Calculated properties

Fe2BiSb2O7 in P21 by PBE+U -> maximum local spin moment 4.250 Bohr magnetons
Cr6Fe6B in Fd-3m by DFT-PBE -> maximum local spin moment 0.990 Bohr magnetons
Ba2CuS3 in P-6 by DFT-PBEsol -> maximum local spin moment 0.143 Bohr magnetons
MgCd3MnO6 in R-3c by DFT (r2SCAN) -> maximum local spin moment 2.910 Bohr magnetons
vanadium diselenide in Pa-3, at 3 GPa by WC -> maximum local spin moment 2.168 Bohr magnetons
In2CdMnCl6 in R3, in the Ag2CdMnCl6 lattice by DFT-PBE -> maximum local spin moment 4.246 Bohr magnetons
Na2ZnV2O7 in P-421m by PBE+U -> maximum local spin moment 0.000 Bohr magnetons
Cr2MnAs in I-4 by DFT-PBE -> maximum local spin moment 2.240 Bohr magnetons